metal–ligand bond scission on Rh(211) (Rh(cyclo[CCHCHCHCH])(cod)* → Rh(cod)* + cyclo[CCHCHCHCH]*), cod: 1,5-cyclooctadiene; harmonic transition-state theory on optB88-vdW//rev-vdW-DF2 (remark: the same calculation in rev-vdW-DF2 missed its lab check on barriers; an adsorbate's ring lies on the surface, and has nearly left its metal; no saddle, and the path may rise further); log10 of the forward rate constant in s⁻¹ (200 °C): 7.7; log10 of the forward rate constant in s⁻¹ (300 °C): 8.6; log10 of the forward rate constant in s⁻¹ (400 °C): 9.3
reaction Ir(C2H4)2(acac)* + H* → Ir(C2H4)2* + Hacac* on Ir(211) precovered with 5.5 H per nm², 1.82 nm² cell, Hacac: acetylacetone (enol), acac: acetylacetonate; harmonic transition-state theory on rev-vdW-DF2 (remark: this method missed its lab check on clean surfaces' barriers; the barrier may be too low, as DFT didn't follow the whole path; DFT didn't follow the whole path; may be too fast, as any rise to the separated fragments isn't counted); log10 of the forward rate constant in s⁻¹ (200 °C, per site at unit coverages): 5.7; log10 of the forward rate constant in s⁻¹ (300 °C, per site at unit coverages): 7.1; log10 of the forward rate constant in s⁻¹ (400 °C, per site at unit coverages): 8.1
splitting of RuCl₂(CO)₃* into RuCl₂(CO)₂* and CO* on the (0001) face of ruthenium with preadsorbed boron at 23.6 × 10¹⁴ cm⁻², lateral cell area: 1.02 nm²; harmonic transition-state theory on RPBE//rev-vdW-DF2 (remark: the surface itself rearranges; the layer has a lower arrangement that the search missed; the barrier may be too high, as the path starts above the reactants' lowest state; the saddle has no imaginary mode on a rigid slab; the search may have missed a lower arrangement of the layer; a lower path, on which other bonds change too, may exist; may be too fast, as any rise to the separated fragments isn't counted); log10 of the forward rate constant in s⁻¹ (200 °C): 3.1; log10 of the forward rate constant in s⁻¹ (300 °C): 4.7; log10 of the forward rate constant in s⁻¹ (400 °C): 5.8
the reaction (CH3)3CNH2* → CH3C(CH2)(CH3)NH2* + H* on Mo(110) precovered with 2.7 CH2CHCH2 per nm², 1.12 nm² cell; harmonic transition-state theory on optB88-vdW//rev-vdW-DF2 (remark: the same calculation in rev-vdW-DF2 missed its lab check on clean surfaces' barriers; may be too fast, as any rise to the separated fragments isn't counted); log10 of the forward rate constant in s⁻¹ (200 °C): 6.0; log10 of the forward rate constant in s⁻¹ (300 °C): 7.1; log10 of the forward rate constant in s⁻¹ (400 °C): 7.8
reaction Cu(Cp)* → Cu(cyclo[CCHCHCHCH])* + H* on Al/Cu-terminated θ-CuAl2(101); harmonic transition-state theory on optB88-vdW//rev-vdW-DF2 (remark: the same calculation in rev-vdW-DF2 missed its lab check on barriers); log10 of the forward rate constant in s⁻¹ (200 °C): -1.3; log10 of the forward rate constant in s⁻¹ (300 °C): 1.2; log10 of the forward rate constant in s⁻¹ (400 °C): 3.0; log10 of the backward rate constant in s⁻¹ (300 °C, per site at unit coverages): 4.9
the reaction NiI* → Ni* + I* on Al-terminated NiAl(100); harmonic transition-state theory on rev-vdW-DF2 (remark: this method missed its lab check on barriers); log10 of the forward rate constant in s⁻¹ (200 °C): 9.2; log10 of the forward rate constant in s⁻¹ (300 °C): 9.7; log10 of the forward rate constant in s⁻¹ (400 °C): 10.1; log10 of the backward rate constant in s⁻¹ (300 °C, per site at unit coverages): 10.6
Co(CH$_{2}$CHCH$_{2}$)(CO)$_{3}$* dissociation to Co(CH$_{2}$CHCH)(CO)$_{3}$* + H* over Si-precovered, Si-terminated CoSi$_{2}$(111) (16.1 adatoms/nm²), simulation cell of 1.49 nm² in the surface plane; harmonic transition-state theory on RPBE//rev-vdW-DF2 (remark: the barrier may be too low, as DFT didn't follow the whole path; may be too fast, as any rise to the separated fragments isn't counted); log10 of the forward rate constant in s⁻¹ (200 °C): 6.4; log10 of the forward rate constant in s⁻¹ (300 °C): 7.5; log10 of the forward rate constant in s⁻¹ (400 °C): 8.4; log10 of the reaction probability per collision from the gas (300 °C): -10.7
dissociation of adsorbed Ru(CO)$_{5}$ into adsorbed Ru(CO)$_{4}$ and CO on the Al-terminated RuAl(100) surface precovered with 14.9 aluminum atoms per nm², simulation cell of 1.61 nm² in the surface plane; harmonic transition-state theory on optB88-vdW//rev-vdW-DF2 (remark: the same calculation in rev-vdW-DF2 missed its lab check on clean surfaces' barriers; an adsorbed state may be short-lived; the surface itself rearranges; the layer is metastable; may be too fast, as any rise to the separated fragments isn't counted; further bonds break past the saddle); log10 of the forward rate constant in s⁻¹ (200 °C): 11.2; log10 of the forward rate constant in s⁻¹ (300 °C): 11.4; log10 of the forward rate constant in s⁻¹ (400 °C): 11.6